At the HISS level, the $\mathrm{Cl_{i}}$–$\mathrm{Sb_{Si}}$ complex in Si (net spin 1 μB at charge +1 and 0 μB at charge 0, in a metastable form at charge 0) (remark: one charge is never the lowest (negative U); the pair isn't bound at some charges; one vibration describes it poorly; such barriers missed their lab check, and real ones can be far lower) shows a Marcus capture barrier (electron capture at charge +1) of 0.00 eV.

According to HISS, the $\mathrm{As_{O}}$ defect in monoclinic Ga$_{2}$O$_{3}$ (on the O site with 3 Ga neighbours at a mean 1.87 Å, net spin 1 μB at charge +2 and 0 μB at charge +1, in a metastable form at charge +2) (remark: one charge is never the lowest (negative U); the host also self-traps holes; such barriers missed their lab check, and real ones can be far lower) has a Marcus capture barrier (hole capture at charge +1) of 0.04 eV.